Calculated properties

amorphous ZrSiO4, reaction Si-O + NH3 → Si-NH2 + H-O of one molecule with one Si-O bond, at one 1.67 Å bond picked for a low transition state, with the attacked Si bonded to 4 O, and the leaving O to 1 Si and 2 Zr at angles of 98° and 105° to the bond; r²SCAN on r²SCAN+rVV10 geometries (remark: barely checked against measurements; a learned potential made the glass; other bonds change too; probably about 0.2 eV too low, to judge by coupled cluster on molecules; the search is unsure in glasses with a metal; a higher saddle may lie on the way); TS energy (relative to the isolated molecule and bare glass): 0.35 eV